First-principles data

[r²SCAN+rVV10] initially bare Ge(100), with buckled dimers (p(2×2)), after adsorbing 12.5 N per nm², 1.28 nm² cell (remark: a rebuilt layer, which a real surface needn't reach): ⟨q_Bader⟩ before modification, surface Ge sites taking up 2 added N = -0.01 e, mean atoms-in-molecules (AIM) Bader charge after the modification for surface Ge having 2 added N in its coordination shell = 1.07 e, mean Ge–Ge back-bond length before modification, for back bonds that stay intact, surface Ge bonded to 2 of the added N = 2.465 Å, final mean length of surviving Ge–Ge back bonds at surface Ge coordinated by 2 added N = 2.478 Å